[r²SCAN] MnV4Se8 (F-43m), (100) surface plane, terminated by 2 Se, with 2 Se and 2 V beneath, from the bulk band edges: electron affinity = 5.15 eV
[HSE] CuAlSeS (Cc), (110) surface, ending in Se over Al, from the bulk band edges: electron affinity = 3.52 eV
[HSE] Sr3ZnCoO6 (C2/c), (001) surface plane, O-terminated, with Sr beneath, from the bulk band edges: electron affinity = 2.80 eV
[r2SCAN+U] MgZnMnF6 (P-31c), (10-10) surface plane, terminated by a half-occupied layer of Mn2F4, with MgZnF4 beneath, from the bulk band edges: electron affinity = 2.29 eV
[r²SCAN] Ba2La2ZnW2O12 (R-3), (0001) surface plane, Ba-terminated, with 3 O beneath, from the bulk band edges: electron affinity = 0.94 eV
[r²SCAN] SrMgGe (Pnma), (100) surface plane, Sr-terminated, with Mg beneath, from the bulk band edges: electron affinity = 1.54 eV
[HSE] Ca2SnSe3 (P-3m1), (10-11) surface, ending in half a plane of Sn over Se, from the bulk band edges: electron affinity = 2.44 eV
[r²SCAN] L21 Fe2VAl, (110) surface plane, Fe2VAl-terminated, with Fe2VAl beneath, from the bulk band edges: electron affinity = 4.63 eV
[r²SCAN] CdZn4Se5 (I-4m2), (1110) surface plane, CdZn4Se5-terminated, with CdZn4Se5 beneath, from the bulk band edges: electron affinity = 4.27 eV
[HSE] Sr2BiInSe5 (Cmc2_1), (010) surface plane, Se-terminated, with Se beneath, from the bulk band edges: electron affinity = 4.32 eV
[HSE] AgCuInGaTe4 (I-4), (101) surface, ending in Cu over Te, from the bulk band edges: electron affinity = 4.17 eV
[HSE] CaMoF6 (R-3), (01-12) surface plane, F-terminated, with 2 F beneath, from the bulk band edges: electron affinity = 5.09 eV
[HSE] 1:2 ordered perovskite barium magnesium niobate, (10-10) surface plane, terminated by a half-occupied layer of BaMgO, with 2 O beneath, from the bulk band edges: electron affinity = 1.32 eV
[HSE] Sr3(AsO4)2 (R-3m), (0001) surface, ending in Sr over 3 O, from the bulk band edges: electron affinity = -0.44 eV
[HSE] Mg2NiTa2O8 (C2/c), (100) surface plane, terminated by a half-occupied layer of Ni, with O beneath, from the bulk band edges: electron affinity = 1.88 eV
[r2SCAN+rVV10] MgAu2F8 (C2/m), (001) surface plane, AuF4-terminated, with Mg beneath, from the bulk band edges: electron affinity = 6.18 eV
[HSE] TaRhSn (F-43m), (110) surface, ending in TaRhSn over TaRhSn, from the bulk band edges: electron affinity = 3.44 eV
[HSE] MgNi2O3 (Immm), (103) surface plane, MgNi2O3-terminated, with MgNi2O3 beneath, from the bulk band edges: electron affinity = 0.83 eV
[HSE] wurtzite-derived Mg2SbN3 (Cmc2_1), (110) surface plane, MgSbN2-terminated, with MgN beneath, from the bulk band edges: electron affinity = 3.43 eV
[r²SCAN] Ca2(O2)F2 (C2/m), (001) surface plane, F-terminated, with Ca beneath, from the bulk band edges: electron affinity = 1.28 eV
[r²SCAN] Sr2P4O12·6H2O (P-1), (001) surface, ending in H over O, H, H and O, from the bulk band edges: electron affinity = 1.26 eV
[HSE] NiGaCr4Se8 (F-43m), (111) surface plane, terminated by a half-occupied layer of Cr, with Ni beneath, from the bulk band edges: electron affinity = 4.68 eV
[r²SCAN] K2NaCo(CN)6 (P21/c), (001) surface, ending in N over K and C, from the bulk band edges: electron affinity = 2.22 eV
[HSE] NaMn(CN)3 (R-3), (01-12) surface plane, N-terminated, with NaC beneath, from the bulk band edges: electron affinity = 4.49 eV
[HSE] monoclinic bismuth titanate, (010) surface plane, terminated by 2 O, with 2 O and O beneath, from the bulk band edges: electron affinity = 3.40 eV
[HSE] Zn2SeS (P3m1), (10-10) surface, ending in ZnS over ZnSe, from the bulk band edges: electron affinity = 3.58 eV
[HSE] TlTbS2 (R-3m), (10-14) surface plane, S-terminated, with TlTb beneath, from the bulk band edges (remark: 4f levels left out): electron affinity = 2.36 eV
[r2SCAN+U] Fe3O2(BO3) (P2/m), (001) surface, ending in O over 2 Fe, from the bulk band edges: electron affinity = 3.76 eV
[r²SCAN] alpha-calcium borohydride (Fddd), (011) surface plane, B-terminated, with 3 H beneath, from the bulk band edges: electron affinity = 2.99 eV
[r²SCAN] Ag3FeF8 (P1), (010) surface, ending in 2 F over 2 Ag, from the bulk band edges: electron affinity = 6.60 eV
[r²SCAN] erbium oxyselenide (P-3m1), (01-11) surface plane, O-terminated, with Er beneath, from the bulk band edges (remark: 4f levels left out): electron affinity = 2.60 eV
[r2SCAN+rVV10] Ca5GeSe6 (C2/m), (131) surface plane, Ca5GeSe6-terminated, with Ca5GeSe6 beneath, from the bulk band edges: electron affinity = 2.37 eV